DFT-PBEsol predicts that Sc8Ni5Ga3 (Pm-3m) has a modulus of rigidity (G) of 41 GPa and an elastic modulus (E) of 108 GPa.
r2SCAN+rVV10 predicts that Lu2HgSiO6 (P-1) has a density of 8.77 g cm⁻³, an energy relative to competing phases of 31 meV per atom and a cohesive energy per atom of 6.18 eV/atom.
DFT (r2SCAN) predicts that BaTi5Al3 (P21/m) has a largest atomic magnetic moment of 0.93 Bohr magnetons, a Js of 0.00 T, an absolute DOS spin polarization at EF of 0.00 % and an energy advantage of parallel spin alignment over the best alternative arrangement of -15 meV per magnetic atom.
r2SCAN+rVV10 gives SrHfS4 (C2/m) a V/N of 22.6 Å^3/atom.
the RPA on the bulk modulus (on r2SCAN's orbitals) gives Ti2TaC3 (Pnma) a RPA bulk modulus of 312 GPa.
DFT (r2SCAN) predicts that WReCo4B2 (Amm2) has a modulus of rigidity (G) of 149 GPa and an elastic modulus (E) of 384 GPa.
r2SCAN+rVV10 gives tetragonal copper manganese arsenide a V/N of 14.8 Å^3/atom.
hybrid DFT (HSE06) gives BaCaBe4P4 (Cmmm) a computed direct band gap of 1.37 eV.
r2SCAN+U gives MgMnScO4 (P4/nmm) a density of 4.13 g cm⁻³, an energy relative to competing phases of 214 meV per atom and a DOS at the Fermi level of 0.10 per eV per atom.
DFT (r2SCAN) predicts that rutile GeO2 (P42/mnm) has a net magnetization of 0.00 μB per atom.
DFT (r2SCAN) gives GeIrO3 (Pm) a largest atomic magnetic moment of 0.31 Bohr magnetons and an absolute DOS spin polarization at EF of 17 %.
PET-MAD, harmonic, on a structure that the potential relaxed and DFT didn't predicts that TaSi (P213) has a lowest Γ-point optical phonon frequency from a machine-learned potential (negative if imaginary) of 110 cm⁻¹, a highest zone-centre mode wavenumber from an ML force field neglecting LO/TO splitting of 420 cm⁻¹, a lowest phonon frequency at cell-doubling wavevectors from a machine-learning potential (negative if imaginary) of 74 cm⁻¹, a frequency of the most unstable phonon mode with a machine-learned interatomic potential (negative, or 0 if all modes are stable) of 0 cm⁻¹, a highest phonon frequency from a machine-learned interatomic potential of 420 cm⁻¹ and an average vibrational frequency calculated with a machine-learned force field of 221 cm⁻¹.
r2SCAN+rVV10 gives WFeBi2 (C2/m) a density of 11.72 g cm⁻³, an energy relative to competing phases of 93 meV per atom, a cohesive energy per atom of 4.51 eV/atom and a DOS at the Fermi level of 0.50 per eV per atom.
DFT (r2SCAN) predicts that FePaO4 (I41/amd) has a largest atomic magnetic moment of 3.63 Bohr magnetons, a Js of 0.00 T and an energy advantage of parallel spin alignment over the best alternative arrangement of -25 meV per magnetic atom.
DFT (r2SCAN) gives BaSrHfFePN2H (Pmmn) a largest atomic magnetic moment of 2.73 Bohr magnetons, a Js of 0.00 T and an energy advantage of parallel spin alignment over the best alternative arrangement of -292 meV per magnetic atom.
r2SCAN+rVV10 predicts that V2Se3 (R-3c) (remark: the magnetic order is undecided) has a largest atomic magnetic moment of 1.94 Bohr magnetons, a Js of 0.47 T and an absolute DOS spin polarization at EF of 100 %.
r2SCAN+rVV10 predicts that NaMo3Se3 (P63/m) has a computed band-gap energy of 0.22 eV.
DFT (r2SCAN) predicts that Mn3Zn (P4/mmm) has a modulus of rigidity (G) of 55 GPa and an elastic modulus (E) of 137 GPa.
hybrid DFT (HSE06) gives La2FeMoO6 (P21/c) an enthalpy of formation of -2.70 eV/atom.
r2SCAN+rVV10 gives Y2Sc3P3 (C2/m) a computed band-gap energy of 0.00 eV.
DFT (r2SCAN) gives Cs3MgInSn3 (Pmn21) a net magnetization of 0.00 μB per atom.
r2SCAN+U gives MnFe3In4O12 (Pmmn) an E(lowest collinear) − E(spin spiral) of 4.4 meV per magnetic atom, a spin-spiral rotation angle per unit length of 221 ° per nm, a spin-spiral period length 2π/q of 16 Å and an angular deviation δθ from collinearity for the nearest twisted spin pair in the magnetic spiral of 75 °.
r2SCAN+DMFT at 600 K with a fixed double counting, paramagnetic gives Co2TiSi (Fm-3m) (double counting: fixed, kelvin: 600) a computed paramagnetic-phase band gap from dynamical mean-field theory of 0.0 eV.
r2SCAN+rVV10 gives Bi3NbO5 (P-1) an enthalpy of formation of -1.77 eV/atom.